First-principles data

We ran r2SCAN+rVV10 with HSE06 band edges on a strontium-on-rubidium antisite in rubidium strontium thorium sulfide Rb<sub>2</sub>SrThS<sub>4</sub> (P2/m) (site 1e at 0.5 0.5 0) (remark: further charges may be stable) and found that its transition level above valence band (+1/0) is 2.94 eV and its transition level below conduction band (+1/0) is 0.27 eV.
We ran hybrid DFT (HSE06) on S on In's site in InPS4 (I-4) and found that its transition level above valence band (+3/+2) is 0.08 eV, its transition level below conduction band (+3/+2) is 3.42 eV, its transition level above valence band (+2/+1) is 0.30 eV, its transition level below conduction band (+2/+1) is 3.20 eV, its transition level above valence band (+1/0) is 0.95 eV and its transition level below conduction band (+1/0) is 2.55 eV.